DFT results

Crystal  Symmetry  Method  Remark  Pugh's ratio B/G  Speed of sound (longitudinal) [km s⁻¹]  Sound velocity v_T (shear mode) [km s⁻¹]  Average speed of sound [km s⁻¹]  T_D [K]  Minimal lattice thermal conductivity (k_min) [W/mK]
MgV4Ir5  No. 123  r²SCAN  metallic, and in good metals electrons carry most of the heat  1.90  5.31  2.95  3.29  406  1.1
Ca2RhPdP2  No. 26  r²SCAN  metallic, and in good metals electrons carry most of the heat  2.05  5.52  3.00  3.35  370  0.88
Y5Co2Si  No. 140  r²SCAN  metallic, and in good metals electrons carry most of the heat  2.21  4.42  2.35  2.62  272  0.62
C18H16BrN  P-1  r²SCAN+rVV10  -  3.18  3.15  1.48  1.67  236  0.77